At the rev-vdW-DF2 level, the Langmuir–Hinshelwood step RhCl3* + SiCl3* → RhCl2* + SiCl4* on the Si termination of RhSi(011) (structure type MnP, lattice constants b < a < c) (remark: this method missed its lab check; further bonds break past the saddle) shows an activation barrier from the separately adsorbed reactants of 1.11 eV.

At the r2SCAN+rVV10//rev-vdW-DF2 level, the elementary step C6H6* + O* → cyclo-CCHCHCHCHCH* + OH* over Ru(10-11) (remark: the same calculation in rev-vdW-DF2 missed its lab check) shows an activation barrier from the separately adsorbed reactants of 1.58 eV.

According to rev-vdW-DF2, the reaction Rh(CH2CHCHCH2)(Cp)* + O* → Rh(Cp)* + CH2CHCHCH2O* on Rh(111) (remark: this method missed its lab check; DFT didn't follow the whole path) has an activation barrier from the separately adsorbed reactants of 2.15 eV.

According to rev-vdW-DF2, the reaction CuCl* + SiH3* → Cu* + SiH3Cl* on Cu(111) (remark: this method missed its lab check; the saddle is only one stage's, and another may be higher; DFT didn't follow the whole path) has an activation barrier from the separately adsorbed reactants of 0.56 eV.

At the rev-vdW-DF2 level, NH3(a) + I(a) → NH2(a) + HI(a) on θ-CuAl2(001) (Al-terminated) (remark: this method missed its lab check; the barrier may be too low, as DFT didn't follow the whole path; a lower minimum lies just before the saddle) shows an activation barrier from the separately adsorbed reactants of 1.81 eV.

At the rev-vdW-DF2 level, the reaction CH2CH* + O* → CH2C* + OH* on Ni(111) (remark: this method missed its lab check) shows an activation barrier from the separately adsorbed reactants of 1.08 eV.

At the rev-vdW-DF2 level, the elementary step CHCHCHCHCHO* + O* → CHCHCHCCHO* + OH* on Ir(111) (remark: this method missed its lab check) shows an activation barrier from the separately adsorbed reactants of 1.22 eV.

According to RPBE//rev-vdW-DF2, *NH3 + *Br → *NH2 + *HBr over Si-terminated TiSi(210) (cell axes b < c < a) has an activation barrier from the separately adsorbed reactants of 1.90 eV.

At the RPBE//rev-vdW-DF2 level, the reaction Mo((CH3)3CN)2Cl2* + B* → Mo((CH3)3CN)2Cl* + BCl* on Mo(110) (remark: the barrier may be far too high, as the path may not begin at the reactant's lowest pose) shows an activation barrier from the separately adsorbed reactants of 1.59 eV.

At the RPBE//rev-vdW-DF2 level, the reaction TiHI3* + H* → TiI3* + H2* on Al-terminated γ-TiAl(110) (remark: the saddle is only one stage's, and another may be higher; a lower path, on which other bonds change too, may exist; DFT didn't follow the whole path) shows an activation barrier from the separately adsorbed reactants of 1.32 eV.

At the r2SCAN+rVV10//rev-vdW-DF2 level, the reaction IrCl(CO)3* + AlH3* → Ir(CO)3* + AlH3Cl* on Al/Ir-terminated IrAl(110) (remark: the same calculation in rev-vdW-DF2 missed its lab check; a bond is so stretched that an adsorbate may be little more than its pieces; the path may rise further; the barrier may be far too high, as the path may not begin at the reactant's lowest pose; only an estimate, as no saddle converged) shows an activation barrier from the separately adsorbed reactants of 1.10 eV.

At the RPBE//rev-vdW-DF2 level, the reaction H2O* + Cl* → HCl* + OH* on Al/Ni-terminated NiAl(110) (remark: a lower minimum lies just before the saddle) shows an activation barrier from the separately adsorbed reactants of 0.64 eV.

At the r2SCAN+rVV10//rev-vdW-DF2 level, F* + Si2H6* → HF* + SiH3SiH2* on Si-terminated tetragonal WSi2(112) (remark: the same calculation in rev-vdW-DF2 missed its lab check) shows an activation barrier from the separately adsorbed reactants of 2.01 eV.

At the optB88-vdW//rev-vdW-DF2 level, the surface reaction NH2(ads) + O(ads) → NH(ads) + OH(ads) on Ni-terminated δ-Ni2Si(100) in the b < a < c setting (remark: the same calculation in rev-vdW-DF2 missed its lab check; a lower minimum lies just before the saddle) shows an activation barrier from the separately adsorbed reactants of 0.84 eV.

According to RPBE//rev-vdW-DF2, the reaction AlH(CH3)2F* + TaF4* → Ta(CH3)F4* + AlH(CH3)F* on Al-terminated Al3Ta(110) has an activation barrier from the separately adsorbed reactants of 1.96 eV.